| crystal | case | functional | remark | result |
|---|---|---|---|---|
| gas-phase protolysis Cu(iPr-amd) + HCl → CuCl + HiPr-amd | HiPr-amd: N,N'-diisopropylacetamidine, iPr-amd: N,N'-diisopropylacetamidinate | collision theory for hard spheres 5 Å across | not checked against measurements; no saddle was found, and the real rate may be far lower; the pair may be trapped as a complex | base-10 logarithm of an upper limit to the limiting high-pressure rate constant k∞ in cm³ molecule⁻¹ s⁻¹ at 100 °C -9.4; base-10 logarithm of an upper limit to the limiting high-pressure rate constant k∞ in cm³ molecule⁻¹ s⁻¹ at 200 °C -9.3; base-10 logarithm of an upper limit to the limiting high-pressure rate constant k∞ in cm³ molecule⁻¹ s⁻¹ at 300 °C -9.3; base-10 logarithm of an upper limit to the limiting high-pressure rate constant k∞ in cm³ molecule⁻¹ s⁻¹ at 400 °C -9.3 |
| the gas-phase ligand exchange Al(CH3)2Cl + Zn(C2H5)2 → Al(C2H5)(CH3)Cl + Zn(C2H5)(CH3) | - | collision-limit rate theory on CCSD(T)//ωB97X-D3(BJ) | not checked against measurements; no saddle was found, and the real rate may be far lower | base-10 logarithm of an upper limit to the limiting high-pressure rate constant k∞ in cm³ molecule⁻¹ s⁻¹ at 100 °C -9.7; base-10 logarithm of an upper limit to the limiting high-pressure rate constant k∞ in cm³ molecule⁻¹ s⁻¹ at 200 °C -9.6; base-10 logarithm of an upper limit to the limiting high-pressure rate constant k∞ in cm³ molecule⁻¹ s⁻¹ at 300 °C -9.6; base-10 logarithm of an upper limit to the limiting high-pressure rate constant k∞ in cm³ molecule⁻¹ s⁻¹ at 400 °C -9.6 |
| gas-phase SiH₂Cl₂ activation by RhCl(CO)₂ through oxidative addition to yield RhH(SiHCl₂)Cl(CO)₂ | - | collision-limit rate theory on PW6B95-D3(BJ)//ωB97X-D3(BJ) | the same calculation in ωB97M-V missed its lab check on rates; no saddle was found, and the real rate may be far lower; may be far slower at low pressure | base-10 logarithm of an upper limit to the limiting high-pressure rate constant k∞ in cm³ molecule⁻¹ s⁻¹ at 100 °C -9.6; base-10 logarithm of an upper limit to the limiting high-pressure rate constant k∞ in cm³ molecule⁻¹ s⁻¹ at 200 °C -9.5; base-10 logarithm of an upper limit to the limiting high-pressure rate constant k∞ in cm³ molecule⁻¹ s⁻¹ at 300 °C -9.5; base-10 logarithm of an upper limit to the limiting high-pressure rate constant k∞ in cm³ molecule⁻¹ s⁻¹ at 400 °C -9.5 |
| reaction of IrCl₃ with CH₃OH to form Ir(CH₃O)Cl₂ and HCl in the gas phase | - | collision-limit rate theory on CCSD(T)//ωB97X-D3(BJ) | the same calculation in ωB97M-V missed its lab check on rates; no saddle was found, and the real rate may be far lower; a ground state's spin is unsure; needs a change of spin, so may be far slower; the pair may be trapped as a complex; a second search found a slower path, over a saddle; strong spin-orbit coupling is left out | upper bound on log10(k∞/cm³ molecule⁻¹ s⁻¹) on the singlet surface at 100 °C -12.0; upper bound on log10(k∞/cm³ molecule⁻¹ s⁻¹) on the singlet surface at 200 °C -11.7; upper bound on log10(k∞/cm³ molecule⁻¹ s⁻¹) on the singlet surface at 300 °C -11.6; upper bound on log10(k∞/cm³ molecule⁻¹ s⁻¹) on the singlet surface at 400 °C -11.4 |
| gas-phase formation of MoClF₄ and AlCl₂F from MoF₅ and AlCl₃ via ligand exchange | - | collision theory for hard spheres 5 Å across | not checked against measurements; no saddle was found, and the real rate may be far lower; the pair may be trapped as a complex | base-10 logarithm of an upper limit to the limiting high-pressure rate constant k∞ in cm³ molecule⁻¹ s⁻¹ at 100 °C -9.6; base-10 logarithm of an upper limit to the limiting high-pressure rate constant k∞ in cm³ molecule⁻¹ s⁻¹ at 200 °C -9.6; base-10 logarithm of an upper limit to the limiting high-pressure rate constant k∞ in cm³ molecule⁻¹ s⁻¹ at 300 °C -9.5; base-10 logarithm of an upper limit to the limiting high-pressure rate constant k∞ in cm³ molecule⁻¹ s⁻¹ at 400 °C -9.5 |
| the gas-phase ligand exchange InCp + AlCl3 → InCl + AlCpCl2 | - | collision-limit rate theory on ωB97M-V//ωB97X-D3(BJ) | not checked against measurements; no saddle was found, and the real rate may be far lower; one step's saddle wasn't found in DFT | base-10 logarithm of an upper limit to the limiting high-pressure rate constant k∞ in cm³ molecule⁻¹ s⁻¹ at 100 °C -12.0; base-10 logarithm of an upper limit to the limiting high-pressure rate constant k∞ in cm³ molecule⁻¹ s⁻¹ at 200 °C -11.4; base-10 logarithm of an upper limit to the limiting high-pressure rate constant k∞ in cm³ molecule⁻¹ s⁻¹ at 300 °C -10.9; base-10 logarithm of an upper limit to the limiting high-pressure rate constant k∞ in cm³ molecule⁻¹ s⁻¹ at 400 °C -10.6 |
| gas-phase formation of IrCl(CO)₄ and AlHCl₂ from IrH(CO)₄ and AlCl₃ via ligand exchange | - | collision-limit rate theory on PW6B95-D3(BJ)//ωB97X-D3(BJ) | not checked against measurements; no saddle was found, and the real rate may be far lower; one step's saddle wasn't found in DFT | base-10 logarithm of an upper limit to the limiting high-pressure rate constant k∞ in cm³ molecule⁻¹ s⁻¹ at 100 °C -29.7; base-10 logarithm of an upper limit to the limiting high-pressure rate constant k∞ in cm³ molecule⁻¹ s⁻¹ at 200 °C -25.3; base-10 logarithm of an upper limit to the limiting high-pressure rate constant k∞ in cm³ molecule⁻¹ s⁻¹ at 300 °C -22.5; base-10 logarithm of an upper limit to the limiting high-pressure rate constant k∞ in cm³ molecule⁻¹ s⁻¹ at 400 °C -20.5 |
| gas-phase formation of AlHF₂ and BH₂F from AlF₃ and BH₃ via ligand exchange | - | collision-limit rate theory on CCSD(T)//ωB97X-D3(BJ) | not checked against measurements; no saddle was found, and the real rate may be far lower | base-10 logarithm of an upper limit to the limiting high-pressure rate constant k∞ in cm³ molecule⁻¹ s⁻¹ at 100 °C -11.3; base-10 logarithm of an upper limit to the limiting high-pressure rate constant k∞ in cm³ molecule⁻¹ s⁻¹ at 200 °C -10.6; base-10 logarithm of an upper limit to the limiting high-pressure rate constant k∞ in cm³ molecule⁻¹ s⁻¹ at 300 °C -10.2; base-10 logarithm of an upper limit to the limiting high-pressure rate constant k∞ in cm³ molecule⁻¹ s⁻¹ at 400 °C -9.9 |
| gas-phase formation of MoOClF₃ and Al(CH₃)₂F from MoOF₄ and Al(CH₃)₂Cl via ligand exchange | - | collision-limit rate theory on PBE0-D3(BJ)//ωB97X-D3(BJ) | not checked against measurements; no saddle was found, and the real rate may be far lower | base-10 logarithm of an upper limit to the limiting high-pressure rate constant k∞ in cm³ molecule⁻¹ s⁻¹ at 100 °C -9.6; base-10 logarithm of an upper limit to the limiting high-pressure rate constant k∞ in cm³ molecule⁻¹ s⁻¹ at 200 °C -9.5; base-10 logarithm of an upper limit to the limiting high-pressure rate constant k∞ in cm³ molecule⁻¹ s⁻¹ at 300 °C -9.5; base-10 logarithm of an upper limit to the limiting high-pressure rate constant k∞ in cm³ molecule⁻¹ s⁻¹ at 400 °C -9.5 |
| gas-phase formation of NbClI₄ and AlCl₂I from NbI₅ and AlCl₃ via ligand exchange | - | collision-limit rate theory on r²SCAN-D4//ωB97X-D3(BJ) | not checked against measurements; no saddle was found, and the real rate may be far lower | base-10 logarithm of an upper limit to the limiting high-pressure rate constant k∞ in cm³ molecule⁻¹ s⁻¹ at 100 °C -9.7; base-10 logarithm of an upper limit to the limiting high-pressure rate constant k∞ in cm³ molecule⁻¹ s⁻¹ at 200 °C -9.7; base-10 logarithm of an upper limit to the limiting high-pressure rate constant k∞ in cm³ molecule⁻¹ s⁻¹ at 300 °C -9.6; base-10 logarithm of an upper limit to the limiting high-pressure rate constant k∞ in cm³ molecule⁻¹ s⁻¹ at 400 °C -9.6 |
| gas-phase formation of MoHCl₄ and AlH₂Cl from MoCl₅ and AlH₃ via ligand exchange | - | collision theory for hard spheres 5 Å across | not checked against measurements; no saddle was found, and the real rate may be far lower; the pair may be trapped as a complex | base-10 logarithm of an upper limit to the limiting high-pressure rate constant k∞ in cm³ molecule⁻¹ s⁻¹ at 100 °C -9.4; base-10 logarithm of an upper limit to the limiting high-pressure rate constant k∞ in cm³ molecule⁻¹ s⁻¹ at 200 °C -9.3; base-10 logarithm of an upper limit to the limiting high-pressure rate constant k∞ in cm³ molecule⁻¹ s⁻¹ at 300 °C -9.3; base-10 logarithm of an upper limit to the limiting high-pressure rate constant k∞ in cm³ molecule⁻¹ s⁻¹ at 400 °C -9.2 |
| the gas-phase ligand exchange Ni(tmeda)Cl2 + BH3 → NiH(tmeda)Cl + BH2Cl | tmeda: tetramethylethylenediamine | collision-limit rate theory on PBE0-D3(BJ)//ωB97X-D3(BJ) | not checked against measurements; no saddle was found, and the real rate may be far lower; a ground state's spin is unsure | base-10 logarithm of an upper limit to the limiting high-pressure rate constant k∞ in cm³ molecule⁻¹ s⁻¹ at 100 °C -17.6; base-10 logarithm of an upper limit to the limiting high-pressure rate constant k∞ in cm³ molecule⁻¹ s⁻¹ at 200 °C -15.5; base-10 logarithm of an upper limit to the limiting high-pressure rate constant k∞ in cm³ molecule⁻¹ s⁻¹ at 300 °C -14.2; base-10 logarithm of an upper limit to the limiting high-pressure rate constant k∞ in cm³ molecule⁻¹ s⁻¹ at 400 °C -13.3 |